First-principles data

FeNi₃S₄ (#215) was studied in PET-OMat-S (machine-learned potential), where its bulk modulus equals 47 GPa.
Within r²SCAN+D3(BJ), C6H4IN3 (Fdd2) is found to have a bulk modulus of 12 GPa.
Within DFT (PBEsol), Pt₂PdMn₃ (#156) (remark: not the ground state) is found to have a bulk modulus of 164 GPa.
SrPdBr₆ (#166) was studied in PET-MAD-S 1.6 (machine-learned potential), where its bulk modulus equals 8 GPa.
LiMgPtBi (#216) was studied in BLYP, where its bulk modulus equals 68 GPa.
AgPd₂Zn (#123) (started as P4/mmm) was studied in DFT (PBEsol) (remark: doubtful: differences from other cells or methods may come from unequal k-meshes, smearings or other settings), where its bulk modulus equals 159 GPa.
TiMo₂ (#227) was studied in DFT (PBEsol), where its bulk modulus equals 208 GPa.
Within r²SCAN+D3(BJ), Sr₂SeI₂ (#166) (on the lattice of Sr2TeI2) is found to have a bulk modulus of 8 GPa.
Within DFT (PBEsol), W₄Mo₃ (#166) is found to have a bulk modulus of 306 GPa.
Within DFT (r2SCAN), VRe (#74) (on the lattice of VCr) is found to have a bulk modulus of 491 GPa.
Ti₃Pt₁₂Cu (#123) (on the lattice of Mn3Pt12Cu) was studied in DFT (PBEsol), where its bulk modulus equals 284 GPa.
Zr₂CoNiSb₂ (#115) was studied in MACE-MPA-0 (machine-learned potential), where its bulk modulus equals 166 GPa.
Within DFT (PBEsol), GaAl₄N₅ (#87) is found to have a bulk modulus of 257 GPa.
Within DFT (PBEsol), LiTiIrSi (#216) is found to have a bulk modulus of 185 GPa.
MgPd₆Ga (#123) was studied in DFT (r2SCAN), where its bulk modulus equals 157 GPa.
Within EAM (force field), FePt3Pd3 (Cm) is found to have a bulk modulus of 250 GPa.